Calculated properties

The (Mg_Al + Ge_Al) complex in wurtzite aluminum nitride (space group P6₃mc) (charge +1, spin 1/2, about Cs symmetry, nucleus: N with 4 Al at 1.89 to 1.90 Å, 2.9 Å from the atom with the most spin, mean of 2 alike) was studied in HSE06, where its local p-channel spin population (PAW-sphere projection) equals 0.043 electrons. The (Zr_Hf + Lu_Hf) complex in monoclinic hafnium dioxide (charge +1, spin 1, about C1 symmetry, nucleus: O with 1 Zr at 2.07 Å, 1 Hf at 2.10 Å, 1 O at 2.34 Å and 1 Lu at 2.43 Å, 2.95 Å from the atom with the most spin) was studied in HSE06, where its local p-channel spin population (PAW-sphere projection) equals 0.411 electrons. Within HSE06, the (Zr_Y + Ge_Y) complex in bixbyite yttrium(III) oxide (charge +1, spin 1/2, on the Y site with 6 O at a mean 2.28 Å and the Y site with 6 O at a mean 2.28 Å, about C1 symmetry, nucleus: O with 1 Ge at 1.84 Å and 3 Y at 2.33 to 2.44 Å, 1.84 Å from the atom with the most spin) (remark: this charge is never the stable one) is found to have a local p-channel spin population (PAW-sphere projection) of 0.065 electrons. The (Zr_Si + Al_Si) complex in low quartz (silicon dioxide) (charge 0, spin 1/2, about C1 symmetry, nucleus: O with 1 Al at 1.80 Å and 1 Zr at 2.03 Å, with the most spin) was studied in HSE06 (remark: HSE06, which gave the structure, may spread the hole too far), where its local p-channel spin population (PAW-sphere projection) equals 0.571 electrons. A Pd_Mg center in MgO (magnesia) (space group Fm3̄m) (charge +1, spin 1/2, about D4h symmetry, nucleus: O with 1 Pd at 2.05 Å and 5 Mg at 2.12 to 2.19 Å, 2.05 Å from the atom with the most spin, mean of 4 alike) was studied in HSE06, where its local p-channel spin population (PAW-sphere projection) equals 0.015 electrons. A Se_O center in alpha-aluminium oxide (charge +1, spin 1/2, about C2 symmetry, nucleus: O with 4 Al at 1.89 to 2.05 Å, 2.72 Å from the atom with the most spin, mean of 2 alike) was studied in HSE06 (remark: this charge is never the stable one), where its local p-channel spin population (PAW-sphere projection) equals 0.065 electrons. Within HSE06, Au on Hf's site in HfZrO4 (space group Pc) (polar orthorhombic phase, Hf and Zr in alternate (001) planes, charge 0, spin 1/2, about C1 symmetry, nucleus: O with 2 Zr at 2.07 to 2.16 Å and 1 Hf at 2.12 Å, 4.45 Å from the atom with the most spin) is found to have a local p-channel spin population (PAW-sphere projection) of 0.037 electrons. The (Si_Zr + F_O) complex in m-zirconium oxide (charge 0, spin 1/2, on the O site with 4 Zr at a mean 2.21 Å, about C1 symmetry, nucleus: O with 1 Si at 1.68 Å and 2 Zr at 2.15 Å, 1.68 Å from the atom with the most spin) was studied in HSE06 (remark: this charge is never the stable one), where its local p-channel spin population (PAW-sphere projection) equals 0.034 electrons. Within HSE06, As on N's site next to Li on Ga's site in wurtzite GaN (space group P63mc) (charge -1, spin 1/2, about C3v symmetry, nucleus: N with 3 Ga at 1.89 to 1.90 Å and 1 Li at 1.96 Å, 3.05 Å from the atom with the most spin, mean of 3 alike) is found to have a local p-channel spin population (PAW-sphere projection) of 0.061 electrons. A Pt_Sn center in rutile stannic oxide (charge +1, spin 1/2, about D2h symmetry, nucleus: O with 1 Pt at 1.94 Å and 2 Sn at 2.16 Å, 1.94 Å from the atom with the most spin, mean of 2 alike) was studied in HSE06, where its local p-channel spin population (PAW-sphere projection) equals 0.172 electrons. Within HSE06, the (Vac_O + Ca_Ga) complex in beta-gallia (charge 0, spin 1/2, on the O site with 3 Ga at a mean 1.91 Å and the Ga site with 6 O at a mean 2.00 Å, about C1 symmetry, nucleus: O with 3 Ga at 1.86 to 1.92 Å, 3.5 Å from the atom with the most spin) (remark: this charge is never the stable one) is found to have a local p-channel spin population (PAW-sphere projection) of 0.009 electrons. N on O's site next to N on O's site in alpha-quartz GeO2 (space group P3121) (charge +1, spin 1/2, about C1 symmetry, nucleus: N with 1 N at 1.35 Å and 2 Ge at 1.95 to 1.96 Å, part of the defect and with the most spin) was studied in HSE06, where its local p-channel spin population (PAW-sphere projection) equals 0.326 electrons. Within HSE06, a Hg_Si center in β-silicon nitride (charge 0, spin 1, about Cs symmetry, nucleus: N with 2 Si at 1.65 to 1.67 Å and 1 Hg at 2.04 Å, 3.45 Å from the atom with the most spin, mean of 2 alike) is found to have a local p-channel spin population (PAW-sphere projection) of 0.059 electrons. An Al_Si center in zircon-type ZrSiO₄ (charge +1, spin 1, about C2 symmetry, nucleus: O with 1 Si at 1.63 Å and 2 Zr at 2.15 to 2.28 Å, 2.78 Å from the atom with the most spin, mean of 2 alike) was studied in HSE06 (remark: a lower, rearranged state exists), where its local p-channel spin population (PAW-sphere projection) equals 0.021 electrons. A Cu_Hf center in zircon-type hafnium orthosilicate (charge 0, spin 3/2, about Cs symmetry, nucleus: O with 1 Si at 1.67 Å and 1 Hf at 2.15 Å, 2.88 Å from the atom with the most spin) was studied in HSE06 (remark: a lower, rearranged state exists; the ground state is unsure), where its local p-channel spin population (PAW-sphere projection) equals 0.613 electrons. N on O's site next to Y on Ti's site in anatase TiO2 (space group I41/amd) (charge -1, spin 1/2, about C2v symmetry, nucleus: N with 2 Ti at 1.97 Å and 1 Y at 2.34 Å, part of the defect and with the most spin) was studied in HSE06 (remark: this charge is never the stable one), where its local p-channel spin population (PAW-sphere projection) equals 0.537 electrons.